Computed values

- bare m-ZrO<sub>2</sub>(-111) surface, surface Zr atom (bonded to 6 O, and to 2 Br of the adsorbate; 1.3 Å below the adsorbate-free surface's top heavy atom) beside reacted Br2 (split into Br (on Zr) and Br (on O and Zr)), surface concentration Γ = 0.75 nm⁻²: HSE06 ΔSCF on r2SCAN+rVV10 geometries (remark: its lab check passed, but had no case like this; its calibration, in a metal, may not carry over; other products may be lower; less sure for a transition metal in a compound) Zr 3d5/2 binding energy (referenced to the vacuum level of the adsorbate-free surface, calibrated to one measured line) 186.79 eV
- bare β-Si3N4(0001), Zr atom (bonded to 3 N and C, and to 3 N of the surface) of intact adsorbed ZrCp(NMe2)3, coverage 0.67 per nm²: PBEsol ΔSCF on r2SCAN+rVV10 geometries (remark: its lab check passed, but had no case like this; the surface is metastable, as it has a lower form; partly dissociated, with a bond stretched by over 18%; its calibration, in a metal, may not carry over; less sure, as electrons probably drifted into a level that the hole pulls down; less sure for a transition metal in a compound) Zr 3d5/2 binding energy (referenced to the vacuum level of the adsorbate-free surface, calibrated to one measured line) 186.82 eV
- bare Ge(100), with buckled dimers (p(2×2)), Zr atom (bonded to 4 N, and to 2 Ge of the surface) of intact adsorbed Zr(NMe2)4, coverage 0.78 per nm²: r2SCAN ΔSCF on r2SCAN+rVV10 geometries (remark: its lab check passed, but had no case like this; its calibration, in a metal, may not carry over; less sure, as electrons probably drifted into a level that the hole pulls down; less sure for a transition metal in a compound) Zr 3d5/2 binding energy (referenced to the vacuum level of the adsorbate-free surface, calibrated to one measured line) 185.79 eV
- bare C54-TiSi2(001), Zr atom (in C9H17N2Zr; bonded to 2 N and 5 C, and to 2 Si and Ti of the surface) of reacted ZrCp(NMe2)3 (split into C9H17N2Zr (on Si and Ti) and C2H6N (on Ti)), coverage 0.64 per nm²: PBEsol ΔSCF on r2SCAN+rVV10 geometries (remark: its lab check passed, but had no case like this; the thin slab distorts; the surface is metastable, as it has a lower form; its calibration, in a metal, may not carry over; other products may be lower; less sure for a transition metal in a compound) BE(Zr 3d5/2) relative to the Fermi edge with single-line experimental calibration 179.93 eV